First-principles data

Compound, Space group, Case, Functional, Remark, Surface energy [J/m2]
monoclinic As2SSe2, "C2/m, monoclinic", (102) face, r2SCAN+rVV10, -, 0.25
tetragonal ordered Mg0.5Cd0.5SnP2, "I-4, tetragonal", (103) face, DFT-r2SCAN, may be polar, 0.84
pyrite CoS2, -, (100) face, DFT-r2SCAN, -, 0.52
A15 GaNb3, "Pm-3n, cubic", (111) face, DFT-r2SCAN, -, 2.05
Ga2BAs3O12, P63/m, (0001) surface, DFT-r2SCAN, -, 0.67
orthorhombic BiO6Sr2V, "Cmc2_1, orthorhombic", (110) face, DFT-r2SCAN, -, 0.68
orthorhombic Ta6TiW5, "Amm2, orthorhombic", (104) face, DFT-r2SCAN, -, 3.07
monoclinic Bi4LiNb3O14, "C2/c, monoclinic", (110) face, r2SCAN+rVV10, -, 0.94